First-principles data

Compound & Symmetry & Theory & Result \\
\hline
K4CoIr3S8 & R-3m & r2SCAN & 3p orbital population per K atom (occupied states) 6.0; occupied K 3p band center relative to the valence band maximum -14.50 eV; 3d orbital population per Co atom (occupied states) 7.6; occupied Co 3d band center relative to the valence band maximum -1.58 eV; 5d orbital population per Ir atom (occupied states) 7.6; occupied Ir 5d band center relative to the valence band maximum -2.56 eV \\
C3H5NO & P2_1/c, no. 14 & r²SCAN+rVV10 & 2p orbital population per N atom (occupied states) 4.1; occupied N 2p band center relative to the valence band maximum -4.59 eV \\